GGA-PBEsol gives a nanosheet of Pd5AlI2 (-1.5% in-plane uniaxial strain perpendicular to the shortest lattice vector) a work function of 4.3 eV.
GGA-PBE predicts that a nanosheet of AgTa2S4 has a work function of 5.7 eV.
GGA-PBE predicts that a nanosheet of WMoTe4 (uniaxially strained by +1% along a shortest lattice vector) has a work function of 4.5 eV.
GGA-PBEsol gives a nanosheet of titanium(III) bromide a work function of 4.9 eV.
HSE predicts that a nanosheet of nickelous oxide (under an in-plane biaxial strain of +1%) (remark: doubtful: this k-mesh is coarse for a metal) has a work function of 5.0 eV.
LDA predicts that a nanosheet of Nb2SSe3 has a work function of 6.0 eV.
GGA-PBE predicts that a nanosheet of SnCuO2 has a work function of 5.2 eV.
GGA-PBE predicts that a nanosheet of ZrSnSSe3 (remark: doubtful) has a work function of 5.9 eV.
GGA-PBEsol predicts that a nanosheet of CrSSe (with the lattice vectors of VSSe) (remark: doubtful) has a work function of 5.2 eV.
PBE+SOC gives a sheet of PtSeTe (remark: doubtful) a work function of 4.9 eV.
GGA-PBEsol predicts that a sheet of Cu2WBr6 has a work function of 4.6 eV.
GGA-PBEsol predicts that a nanosheet of TiSSe has a work function of 5.4 eV.
GGA-PBEsol gives a sheet of MoReS4 (+0.8% biaxial strain in its plane) a work function of 4.5 eV.
r²SCAN gives a nanosheet of titanium(IV) selenide a work function of 5.4 eV.
RPBE gives a nanosheet of WVSe2Te2 (with the lattice vectors of WMoSe2Te2) (remark: doubtful) a work function of 4.5 eV.
GGA-PBE predicts that a nanosheet of Ni2SeTe (ε = +2.4% along the shortest lattice translation, zero transverse strain) (remark: doubtful) has a work function of 4.9 eV.
LDA gives a nanosheet of zirconium(I) chloride (under an in-plane biaxial strain of -0.8%) a work function of 4.1 eV.
GGA-PBEsol gives a sheet of HfSnS2Se2 (+3% uniaxial strain in its plane, at right angles to a shortest lattice vector) a work function of 5.8 eV.
GGA-PBE gives a nanosheet of ReSeTe (remark: doubtful) a work function of 3.5 eV.
LDA predicts that a nanosheet of CrAsSe4 (under an in-plane biaxial strain of -3%) has a work function of 5.4 eV.
LDA predicts that a nanosheet of moly disulfide (under an in-plane biaxial strain of -1%) has a work function of 5.8 eV.
GGA-PBEsol gives a nanosheet of cadmium monoxide (remark: doubtful) a work function of 4.6 eV.
GGA-PBEsol gives a nanosheet of CoCrS2Br2 (under an in-plane biaxial strain of +1.6%) (remark: doubtful) a work function of 5.7 eV.
r²SCAN+SOC gives a sheet of VWS2Se2 (remark: doubtful) a work function of 5.9 eV.
GGA-PBE gives a nanosheet of SnTeSe a work function of 5.2 eV.
vdW-DF predicts that a nanosheet of CoBi2Te4 has a work function of 4.1 eV.
GGA-PBEsol gives a nanosheet of HfTaSe2Te2 (with the lattice vectors of HfVSe2Te2) (remark: doubtful) a work function of 4.7 eV.
r²SCAN+rVV10 gives a nanosheet of ZrMo2S6 a work function of 6.1 eV.
HSE predicts that a nanosheet of TiSeTe (with the lattice vectors of MoSeTe) (remark: doubtful: this k-mesh is coarse for a metal) has a work function of 5.1 eV.
rVV10 gives a nanosheet of carbon (remark: doubtful) a work function of 4.3 eV.
r²SCAN gives a nanosheet of NbSSe (under an in-plane biaxial strain of +1%) (remark: doubtful) a work function of 5.8 eV.
GGA-PBE gives a nanosheet of lanthanum diiodide a work function of 4.0 eV.